| Compound | Space group | Case | Method | Remark | Result |
|---|---|---|---|---|---|
| reaction Ta(N(CH3)2)4(NH)* → Ta(N(CH3)2)4N* + H* on N-terminated ε-TaN(10-11) | - | - | RPBE//rev-vdW-DF2 | - | activation energy from the adsorbed reactant 0.75 eV |
| HfSiO4 | I41/amd | interstitial H, net spin 0 μB at charge +1 and 1 μB at charge 0 | DFT-HSE06 | one charge is never the lowest (negative U); one vibration describes it poorly; from an extrapolated curve; such values missed their lab check | Huang–Rhys S of the final charge state 0 after a vertical transition at the geometry of charge state +1 74 |
| GaN | - | interstitial F, charge 0, spin 1/2, about Cs symmetry, nucleus: Ga with 4 N at 1.93 to 1.95 Å, 4.1 Å from the atom with the most spin, mean of 2 alike | DFT-HSE06 | this charge is never the stable one; the isotropic part lacks core polarization | isotropic hf interaction constant a of ⁶⁹Ga -3.22 MHz; axial hyperfine coupling constant b of ⁶⁹Ga (with A∥ = a + 2b) 1.71 MHz |
| Al3Ti | I4/mmm | free-standing 0.64 nm thick (001) film, D022 structure, 3 atomic layers, both faces Al-terminated, 300 K, current along [110] | RPBE on rescaled r2SCAN geometries | not checked against measurements | ballistic conductance per unit width 5.08 G₀/nm; ballistic electrical conductance divided by cross-section area 0.605 ×10¹⁵ S/m²; ballistic conductance per unit area normalised by its bulk value 1.26; conductivity relative to bulk at the same constant relaxation time 1.05 |
| hydroxyl-covered α-Al2O3(0001) surface bearing 15.3 bridging OH groups nm⁻² | - | reaction O-H* + SiMe3(NMe2) → O-SiMe3* + HNMe2 (first ligand exchange), 1.37 nm² supercell | ωB97M-V//r2SCAN+rVV10 | r2SCAN+rVV10 missed its lab check on barriers; a higher saddle may lie on the way; a lower path may exist; no saddle was found; the by-product is still bonded | activation energy from the adsorbed state 1.99 eV |
| clean tungsten (110) surface | - | reaction [I]* + Hf(NMe2)4 → NMe2* + [I]Hf(NMe2)3 (Hf(NMe2)4 = tetrakis(dimethylamido)hafnium) at a full inhibitor layer of iodoethane (bound by EtI → C2H4* + I* + ½ H2; 2.7 per nm²), surface cell area 1.48 nm² | r2SCAN+rVV10 | not checked against measurements | reaction energy to the adsorbed products, relative to the separated reactants -0.24 eV |
| (111) surface of silicon with one F atop every top-layer Si atom | - | etch step (*Si)SiF3 → *SiF + SiF2(g) (SiF2 leaving; once the site has reacted with 2 F2), 1.15 nm² supercell | r2SCAN+rVV10 | an adsorbed atom starts beneath the surface | new silicon–fluorine bond length in the product 1.62 angstrom |
| the reaction CH3CC* + O* → CH2CC* + OH* on Cu(111) | - | - | harmonic transition-state theory on optB88-vdW//rev-vdW-DF2 | the same calculation in rev-vdW-DF2 missed its lab check on barriers | log10 k_fwd (s⁻¹ per site, unit coverages) at 200 °C 7.3; log10 k_fwd (s⁻¹ per site, unit coverages) at 300 °C 8.1; log10 k_fwd (s⁻¹ per site, unit coverages) at 400 °C 8.7; log10 k_b (s⁻¹ per site, unit coverages) at 300 °C 10.4 |
| NiCl(C2H4)⁻ formation by electron attachment to gas-phase NiCl2(C2H4) with loss of a neutral chlorine atom | - | - | B2GP-PLYP-D3(BJ)//ωB97X-D3(BJ) | not checked against measurements; the double hybrid and the other functionals disagree | thermochemical onset at 0 K 0.02 eV |
| reaction Cu(hfac)(vtms)* → Cu(hfac)* + vtms* on Al-terminated θ-CuAl2(001) precovered with 5.5 CH3 per nm² | - | 1.83 nm² cell, hfac: hexafluoroacetylacetonate, vtms: vinyltrimethylsilane, SiC5H12 | r2SCAN+rVV10//rev-vdW-DF2 | the same calculation in rev-vdW-DF2 missed its lab check on clean surfaces' barriers; the surface itself rearranges; the layer rearranges into a higher form than its reference, and a lower one may exist; it may split as it lands; the saddle has no imaginary mode on a rigid slab; further bonds break past the saddle | activation energy from the adsorbed reactant 1.42 eV |
| (111) superlattice composed of the perovskites SrTiO3 and LaScO3 | - | period of 2 + 2 cation planes, relaxed to zero stress, space group P1, axes a_pc ≤ b_pc ≤ c_pc | PBEsol on r2SCAN+rVV10 geometries | not checked against measurements | a-axis Born effective charge averaged over the O atoms -2.85 e; mean O BEC along b -2.89 e; site-averaged BEC of O along c -2.90 e |
| the reaction 2 Ir(s) + B2H6(g) → 2 IrB(s) + 3 H2(g) | - | - | optB88-vdW//rev-vdW-DF2 | not checked against measurements | electronic reaction energy ΔE_r -0.77 eV; ΔG at 200 °C with each gas at 1 bar -2.14 eV; ΔG at 300 °C with each gas at 1 bar -2.35 eV; ΔG at 400 °C with each gas at 1 bar -2.57 eV |
| aqueous cleavage of the Si-O bond of Si(OPO(OH)2)(OSiH3)2-OSiH3 (a cluster model of SiO2) by HF2⁻ | - | extra explicit waters: 3, etchant: 1 M, mechanism: associative | ωB97M-V/SMD//B3LYP-D4 | this method missed its lab check | Gibbs free energy change from the separated reactants to the product complex at 25 °C -16.0 kJ/mol |
| ring-opening reaction of cyclo[CCCH(O)CHCHCH]* to adsorbed CCHCHCHCH(C)O over Ru(10-11) | - | - | harmonic transition-state theory on r2SCAN+rVV10//rev-vdW-DF2 | the same calculation in rev-vdW-DF2 missed its lab check on barriers | 200 °C forward rate constant, log10(k/s⁻¹) 2.8; 300 °C forward rate constant, log10(k/s⁻¹) 4.7; 400 °C forward rate constant, log10(k/s⁻¹) 6.0; lg(k_rev/s⁻¹) at 300 °C 0.8 |
| the gas-phase dissociative ionization e⁻ + SiF3(O2CH) → SiF3 + O2CH⁺ (rearranged) + 2 e⁻ | - | - | PBE0-D3(BJ)//ωB97X-D3(BJ) | not checked against measurements | thermochemical onset at 0 K 12.78 eV |
| amorphous In-Ga-Zn oxide (In:Ga:Zn = 4:2:3) | - | In atom (bonded to 5 O; 2.88 Å from the defect) at interstitial H (charge -1; as a hydroxyl; nearest metals In at 2.3 Å, In at 2.5 Å, Zn at 2.5 Å, In at 2.6 Å and In at 2.8 Å) | LAK on r2SCAN geometries | such values missed their lab check, which had only other elements; a learned potential made the glass; metals trap two of the electrons, and in HSE06 such forms are almost never as stable as charge +1 | ¹¹⁵In quadrupolar coupling constant C_Q 125 MHz |
| gaseous HN3 | - | name: hydrazoic acid | r2SCAN-D4//ωB97X-D3(BJ) | this method's mean absolute error is over its lab check's limit; the ion is at best metastable | adiabatic EA -0.08 eV |
| In-Ga-Zn oxide (amorphous, 10:1:1 metal atomic ratio) | - | In atom (bonded to 5 O; 3.96 Å from the defect) at an O vacancy holding one H (charge +1; as H on metal; the missing O was bonded to 3 In; nearest metals In at 2.0 Å, In at 2.3 Å, In at 2.4 Å, In at 3.1 Å and In at 3.6 Å) | HSE06 on r2SCAN geometries | such values missed their lab check, which had only other elements; a learned potential made the glass | ¹¹⁵In quadrupolar coupling constant C_Q 107 MHz |
| adsorbate-free Rh(111) | - | reaction NMe2* → MeN=CH2* + H* (ligand's decomposition on a metal; following HNMe2 → NMe2* + H), 0.99 nm² supercell | rev-vdW-DF2//r2SCAN+rVV10 | not checked against measurements; its electronic state is in doubt; r2SCAN+rVV10's magnetism here may be an artefact | reaction energy -0.27 eV |
| aqueous cleavage of the Ti-N bond of Ti(OOH)(OH)2-NHTi(OH)3 (a cluster model of titanium nitride in peroxide) by HF2⁻ | - | microsolvated by 3 extra waters, 1 mol/L etchant, metal binds the entering ligand first | ωB97M-V/SMD//B3LYP-D4 | this method missed its lab check; the change with temperature is unreliable; the metal has fewer neighbors than in many solids, so may react far more easily than its film; the metal may hold too few waters; ωB97M-V's barriers on metals are below measured ones; forms with a further bridge, which can be much lower, were left out | ΔG‡ at 80 °C (maximum rise in G from the reactants or any prior minimum) 35.1 kJ/mol; log₁₀(k_TST/s⁻¹) per bond (80 °C, [etchant] = 1 M) 7.7 |
| Ga2O3 | C2/m | β-Ga2O3 structure, b < c < a, β = 104°, (100)[001] shear, other stress components relaxed | DFT-r2SCAN | - | energy increase ΔE relative to the unsheared crystal at 21% shear strain 121.8 meV/atom; energy increase ΔE relative to the unsheared crystal at 21.9% shear strain 131.4 meV/atom; energy increase ΔE relative to the unsheared crystal at 22.3% shear strain 136.1 meV/atom |
| Si3N4(0001) (β phase, NH2: 6.0 nm⁻², NH: 6.0 nm⁻²) | - | Hf atom (bonded to 4 O, and to N of the surface) of intact adsorbed Hf(OiPr)4, coverage 0.67 × 10¹⁴ cm⁻² | r2SCAN+rVV10 | - | smallest bond length d(Hf–O) 1.94 angstrom; longest Hf-O bond distance 1.98 angstrom; Hf–N bond length to the surface 2.40 angstrom; height relative to the topmost heavy atom of the surface before adsorption 2.4 angstrom |
| wz-Al0.67Sc0.33N with a cation-site Ga concentration of 8.33% | - | (0001) growth plane, +3% biaxial strain, disorder represented by a single quasi-random Al28Sc16Ga4N48 supercell | r2SCAN+rVV10 | not checked against measurements | static relative permittivity ε_r normal to c at constant strain 10.10; static relative permittivity ε_r along c at constant strain 16.50 |
| CuAu-ordered GaAlAs2 | - | substitutional Co impurity at the Al site, alloy with an ordered atomic arrangement | DFT-r2SCAN | this charge state isn't settled | Bader charge on Co for defect charge state q = 0 0.50 e |